First-principles data

Task: estimate the MACE-MPA-0 (machine-learned potential) result for hexagonal Ir3 V1 (space group No. 194).
Answer: bulk modulus B 346 GPa

Q: What does PBEsol give for Sr2MgZn (space group Fm-3m)?
A: The bulk modulus B is 23 GPa.

Task: estimate the PBEsol result for tetragonal Co4 Ni4 Pt1 (space group No. 139).
Answer: bulk modulus B 241 GPa

Task: estimate the SevenNet-l3i5 (machine-learned potential) result for monoclinic Al7 Ni5 Pt2 (space group No. 10).
Answer: bulk modulus B 167 GPa

Q: What does PBEsol give for cubic Fe1 W3 (space group No. 225)?
A: The bulk modulus B is 290 GPa.

Task: estimate the MACE-MPA-0 (machine-learned potential) result for Hf4V3Fe3W2 (space group R-3m).
Answer: bulk modulus B 169 GPa

Q: What does SevenNet-l3i5 (machine-learned potential) give for monoclinic Al4 N3 P1 (space group No. 6)?
A: The bulk modulus B is 153 GPa.

Task: estimate the SevenNet-l3i5 (machine-learned potential) result for orthorhombic Cu1 F2 O2 Pb1 Sr1 (space group No. 63).
Answer: bulk modulus B 91 GPa

Task: estimate the PET-MAD-S 1.6+D3(BJ) (machine-learned potential) result for monoclinic Ag3 Sc3 Se2 Te4 (space group No. 12).
Answer: bulk modulus B 60 GPa

Task: estimate the PBEsol result for tetragonal Ba1 Cu2 P2 (space group No. 139).
Answer: bulk modulus B 75 GPa

Task: estimate the PET-OMAD-S (machine-learned potential) result for Ta3Mo3C4N2 (space group P2).
Answer: bulk modulus B 319 GPa

Q: What does PET-OMat-S (machine-learned potential) give for orthorhombic ordered Sr0.5Ca0.5Ag3 (space group No. 25)?
A: The bulk modulus B is 36 GPa.